crystal; symmetry; theory; atomic volume [Å³/atom]
Sc3Mg2Rh; Cmmm; r2SCAN meta-GGA; 21